Calculated properties

Task: estimate the GGA-PBEsol result for YInGa2N4 (P3m1, no. 156).
Answer: bulk modulus B0 142 GPa

Q: What does PET-OMAD-S (machine-learned potential) give for AlInSi2O7 (C2)?
A: The bulk modulus B0 is 170 GPa.

Q: What does GGA-PBEsol give for MoGe (P4/nmm, no. 129)?
A: The bulk modulus B0 is 202 GPa.

Q: What does rigid-ion Morse (force field) give for Zn2SiO4 (Pbam, no. 55)?
A: The bulk modulus B0 is 202 GPa.

Task: estimate the PET-OMAD-S (machine-learned potential) result for Mg5CdS2Se2Te2 (P1, no. 1).
Answer: bulk modulus B0 45 GPa

Task: estimate the PBEsol0 result for ZnGa2ZrN4 (I-4, no. 82).
Answer: bulk modulus B0 184 GPa

Q: What does GGA-PBEsol give for V2MoCu (Fm-3m, no. 225)?
A: The bulk modulus B0 is 211 GPa.

Q: What does MACE-MPA-0 (machine-learned potential) give for CdPb5S2Se4 (P1)?
A: The bulk modulus B0 is 20 GPa.